Simulation summary

Tl2MnAs2S5 in Cmce by r²SCAN => mean Bader basin volume (Tl) 31.9 Å³, mean Bader basin volume (Mn) 12.0 Å³, mean Bader basin volume (As) 21.3 Å³, mean Bader basin volume (S) 26.5 Å³
BiAm₃Sn₄O₁₄ in No. 166 by r²SCAN => mean Bader basin volume (Bi) 17.3 Å³, mean Bader basin volume (Am) 17.5 Å³, mean Bader basin volume (Sn) 10.1 Å³, mean Bader basin volume (O) 13.3 Å³
La₃Sc₂S₇ in No. 12 by r²SCAN => mean Bader basin volume (La) 20.8 Å³, mean Bader basin volume (Sc) 10.8 Å³, mean Bader basin volume (S) 28.3 Å³
ScGe3 in Cmcm by r²SCAN => mean Bader basin volume (Sc) 11.3 Å³, mean Bader basin volume (Ge) 20.8 Å³
C₁₂H₂₂IPSi in No. 4 by r2SCAN+rVV10 => mean Bader basin volume (Si) 4.7 Å³, mean Bader basin volume (C) 12.8 Å³, mean Bader basin volume (P) 6.2 Å³, mean Bader basin volume (H) 6.7 Å³, mean Bader basin volume (I) 57.6 Å³
Pt₄AuZn in No. 123 by r²SCAN => mean Bader basin volume (Pt) 16.4 Å³, mean Bader basin volume (Au) 16.1 Å³, mean Bader basin volume (Zn) 9.9 Å³
Sc₃MgPt₄ in No. 123 by r²SCAN => mean Bader basin volume (Sc) 9.9 Å³, mean Bader basin volume (Mg) 5.5 Å³, mean Bader basin volume (Pt) 25.6 Å³
Sr₃Au₄As₂ in No. 12 by r2SCAN+rVV10 => mean Bader basin volume (Sr) 18.5 Å³, mean Bader basin volume (Au) 27.8 Å³, mean Bader basin volume (As) 26.8 Å³